First-principles data

the transition state of the gas-phase silylation Ir(Me-amd)(CO)2 + SiH4 → Ir(SiH3)(CO)2 + HMe-amd, singlet path, step 1 of 2; HMe-amd: N,N'-dimethylacetamidine, Me-amd: N,N'-dimethylacetamidinate by ωB97X-D3(BJ) => separation of the hydrogen and nitrogen atoms between which the reaction forms a bond 2.53 Å, Mayer bond order (MBO) of the H–N bond created during the reaction 0.00
gas-phase reaction CH3CH2OH + Si(NH2)4 → NH3 + Si(NH2)3(OCH2CH3), second reactant: a molecular model of an amino group; surface modeled: silicon nitride by ωB97X-D3(BJ) => interatomic distance R(H-N) of the newly created bond in the first product 1.01 Å, Mayer bond order between the newly bonded H and N atoms in the first product 1.00, length of the new silicon–oxygen bond in the second reaction product 1.65 Å, Mayer bond order between the newly bonded Si and O atoms in the second product 1.14, net charge on Si in the second product from Hirshfeld population analysis 0.48 e
reactant complex of the gas-phase reaction Si(CH3)3(N(CH3)2) + B(OH)(OSiH3)2 → Si(CH3)3(OB(OSiH3)2) + HN(CH3)2, singlet; second reactant: a molecular model of boron's hydroxyl; surface modeled: silica by ωB97X-D3(BJ) => separation of the hydrogen and nitrogen atoms between which the reaction forms a bond 1.76 Å, Mayer bond order (MBO) of the H–N bond created during the reaction 0.11
transition state of the gas-phase reaction Si(CH3)2(N(CH3)2)2 + SiH(OSiH3)3 → Si(CH3)2(N(CH3)2)(Si(OSiH3)3) + HN(CH3)2, singlet path; second reactant: a molecular model of a hydride; surface modeled: silica by ωB97X-D3(BJ) => incipient H–N bond distance 1.03 Å, Mayer bond index for the forming H-N bond 0.84
reactant complex of the gas-phase reaction Hf(N(CH3)2)3Cp + C6H5OH → Hf(OC6H5)(N(CH3)2)2Cp + HN(CH3)2, singlet; second reactant: a molecular model of a phenolic hydroxyl; surface modeled: an oxidised carbon mask, or a resist by ωB97X-D3(BJ) => separation of the hydrogen and nitrogen atoms between which the reaction forms a bond 1.86 Å, Mayer bond order (MBO) of the H–N bond created during the reaction 0.07
the product complex of the gas-phase reaction Hf(N(CH3)2)3Cp + Si(NH2)4 → Hf(NHSi(NH2)3)(N(CH3)2)2Cp + HN(CH3)2, singlet; second reactant: a molecular model of an amino group; surface modeled: silicon nitride by ωB97X-D3(BJ) => separation of the hydrogen and nitrogen atoms between which the reaction forms a bond 1.02 Å, Mayer bond order (MBO) of the H–N bond created during the reaction 0.91
TS of the addition channel leading to MoO(NH₂NH)(OH)Cl₂ in the gas-phase reaction of MoO₂Cl₂ with N₂H₄, reaction path with 2S+1 = 1 by ωB97X-D3(BJ) => d(H–N) of the breaking bond 1.32 Å, Mayer bond index of the breaking H···N bond 0.37, incipient Mo–N bond distance 2.15 Å, Mayer bond index for the forming Mo-N bond 0.98, incipient H–O bond distance 1.17 Å, Mayer bond index for the forming H-O bond 0.54
gas-phase MoOF₄·Si(NH₂)(OSiH₃)₃ reactant adduct prior to conversion into Mo(NHSi(OSiH₃)₃)(OH)F₄, singlet; second reactant: a molecular model of an amino group on oxide; surface modeled: silicon oxynitride by ωB97X-D3(BJ) => hydrogen–nitrogen distance for the bond that the reaction cleaves 1.02 Å, H–N Mayer BO (bond cleaved in the reaction) 0.91, separation of the molybdenum and nitrogen atoms between which the reaction forms a bond 2.23 Å, Mayer bond order (MBO) of the Mo–N bond created during the reaction 0.57, separation of the hydrogen and oxygen atoms between which the reaction forms a bond 2.79 Å, Mayer bond order (MBO) of the H–O bond created during the reaction 0.00